{"formula": "an O vacancy with added S near the interface of amorphous HfO2 on amorphous InGa3Zn2O8", "case": "0.7 Å into the amorphous InGa3Zn2O8 from interface 1", "xc": "TASK", "remark": "one site in one model; includes a wider rearrangement of the stack; the same calculation in HSE06 missed its lab check", "transition level above valence band of amorphous InGa3Zn2O8 (+4/0) [eV]": 1.48}
{"formula": "missing O atom near the interface of amorphous Al₂O₃ with amorphous InGa₃Zn₂O₈", "case": "at a depth of 5.2 Å in amorphous Al₂O₃ from interface 1", "xc": "TASK", "remark": "one site in one model; one charge is only metastable; a lower structure may be missing; the same calculation in HSE06 missed its lab check", "transition level above valence band of amorphous InGa3Zn2O8 (+2/+1) [eV]": 2.95, "transition level above valence band of amorphous InGa3Zn2O8 (+2/0) [eV]": 3.05}